According to ωB97M-V//PBE0-D3(BJ), the gas-phase reaction BCl2(OiPr) → BHCl2 + Me2CO (remark: not checked against measurements) has an enthalpy of activation at 298 K (one step) of 204.9 kJ mol⁻¹, a one-step Gibbs energy of the transition state relative to the reactants at 298 K and 1 bar of 204 kJ mol⁻¹, a one-step Gibbs energy of the transition state relative to the reactants at 500 K and 1 bar of 204 kJ mol⁻¹ and a one-step Gibbs energy of the transition state relative to the reactants at 700 K and 1 bar of 205 kJ mol⁻¹.
At the r2SCAN-D4//ωB97X-D3(BJ) level, the gas-phase protolysis WH2Cp2 + CH3OH → WH2(CH3O)Cp + CpH (remark: the same calculation in ωB97M-V missed its lab check on activation energies; the saddle lies below the separated products; part of the path wasn't followed, so the barrier may be higher) shows an enthalpy barrier at 298 K with respect to the free reactants on the singlet potential energy surface of 113.1 kJ mol⁻¹.
At the ωB97M-V//PBE0-D3(BJ) in PySCF level, the gas-phase reaction BiCl3 + H2O → BiCl2(OH) + HCl (remark: not checked against measurements; the saddle lies below the separated products; the barrier from the reactants' complex may be much higher) shows a H<sub>TS</sub> − ΣH(separated reactants) at 298 K, one step of 36.6 kJ mol⁻¹.
According to RPBE//PBE0-D3(BJ), the gas-phase reaction Al(N(CH3)2)2(EtCp) → Al(cyclo[C(CHCH3)CHCHCHCH])(N(CH3)2) + HN(CH3)2 (remark: the same calculation in ωB97M-V missed its lab check on main-group barriers; the saddle lies below the separated products) has an activation enthalpy at 298 K (one step) of 124.3 kJ mol⁻¹.